## gaseous AlCl2(hmds)⁻, doublet, anion of: (bis(trimethylsilyl)amido)dichloroaluminium
ωB97X-D3(BJ) results
Al–Cl distance (center to ligand): 2.213 Å
R_Al–N: 1.859 Å
θ(Cl–Al–Cl): 107 deg
minimum Cl-Al-N angle: 108 deg
widest angle at aluminum between Al–Cl and Al–N bonds: 109 deg

## a-GaZnO (Ga:Zn = 2:1), H atom (neighbours Ga at 1.67 Å (which has 3 O), Ga at 1.73 Å (3 O); nearest O at 2.53 and 2.65 Å; H at 2.05 Å) at an O vacancy holding two H (charge 0; as two H on metals; the missing O was bonded to 3 Ga; nearest metals Ga at 1.8 Å, Ga at 2.1 Å, Ga at 2.2 Å, Zn at 3.4 Å and Ga at 3.5 Å)
HSE06 on r²SCAN geometries results
remark: such values missed their lab check, which had only other elements; a learned potential made the glass
C_Q(²H): 0.099 MHz
η_Q: 0.04

## fluorinated wurtzite ZnO(10-10), with 11.9 F per nm², surface O atom (bonded to 3 Zn, and to Zr of the adsorbate; 1.7 Å below the adsorbate-free surface's top heavy atom) beside reacted ZrCl4 (split into Cl3F2Zr (with F2 from the slab, on O and Zn) and Cl (on Zn)), coverage 0.75 per nm²
PBEsol ΔSCF on r²SCAN+rVV10 geometries results
remark: its lab check passed, but had no case like this; the surface is metastable, as it has a lower form; other products may be lower
O 1s binding energy (referenced to the vacuum level of the adsorbate-free surface, calibrated to one measured line): 537.46 eV
XPS chemical shift of O 1s from the substrate component: 0.27 eV

## α-cristobalite SiO2(101) slab carrying 4.9 OCH3 per nm² of surface, C atom (in CH3; bonded to 3 H, and to C of the surface) of reacted AlMe2Cl (split into CH3AlCl (on O) and C2H6 (with CH3 from the slab, with no bond to the surface)), surface concentration Γ = 0.61 nm⁻²
r²SCAN ΔSCF on r²SCAN+rVV10 geometries results
remark: not checked against measurements; other products may be lower
C 1s core-level shift with respect to C bound to 3 H and Al in gaseous dimethylaluminum chloride: -0.90 eV
initial-state term of the C 1s core-level shift versus C with 3 H and Al neighbours in AlMe2Cl vapour: -0.57 eV
ΔBE_final(C 1s) vs. gas-phase AlMe2Cl, C with 3 H and Al neighbours: -0.33 eV